A substitutional S impurity at the O site (S(O)) in monoclinic zirconia (charge +2, on the O site with 3 Zr at 2.05 to 2.16 Å, atom: Zr with 6 O at 2.04 to 2.28 Å and 1 S at 2.52 Å, 2.3 Å from the defect) was studied in r²SCAN, where its Bader charge of Zr (ground state) equals 2.56 e and its change in the Bader charge of Zr (from the perfect crystal) equals -0.10 e.